Simulation summary

Compound, Space group, Theory, Remark, Result
Nb6FeBa8O24, #12, r2SCAN+U, -, valence-band separation Ev1 − Ev2 within the VBM spin channel 1.29 eV
Gd3ONSe2, C2/m, DFT (r2SCAN), -, valence-band separation Ev1 − Ev2 within the VBM spin channel 0.00 eV
InZnPdZr, #216, DFT (r2SCAN), "metallic, and in good metals electrons carry most of the heat", B/G 3.57; vl 4.47 km/s; transverse acoustic velocity 2.02 km/s; average acoustic velocity 2.28 km/s; Debye temperature θD 260 K; minimal lattice thermal conductivity (k_min) 0.70 W/(m·K)
V2RhHg2S6, #12, hybrid DFT (HSE06), -, calculated Eg 0.00 eV
Ga2GeO5, #63, r2SCAN shifted to the HSE06 gap, -, long-wavelength limit of the optical refractive index n∞ 1.84; ion-clamped dielectric constant 3.40; real part of the complex refractive index at 589 nm 1.87; double refraction at long wavelengths 0.022; 589 nm birefringence 0.023; Vd 50
Rh2TaScSb2, #31, DFT (r2SCAN), -, "Sc 3d orbital occupancy per atom 1.8; scandium 3d band centre (filled states only, valence band top at zero) -2.07 eV; Ta 5d orbital occupancy per atom 3.8; tantalum 5d band centre (filled states only, valence band top at zero) -2.75 eV; Rh 4d orbital occupancy per atom 8.4; rhodium 4d band centre (filled states only, valence band top at zero) -3.18 eV"
La3Ge, #62, DFT (r2SCAN), -, Drude plasma energy ħΩ_p 1.39 eV; r.m.s. Fermi speed 2.14 ×10⁵ m/s; ρλ 59.5 ×10⁻¹⁶ Ω m²; minimum plasma frequency 1.23 eV; max. plasma freq. 1.47 eV; best-axis ρλ 52.5 ×10⁻¹⁶ Ω m²
AlIn2Zr, #139, DFT (r2SCAN), -, average volume per atom 20.6 Å3/atom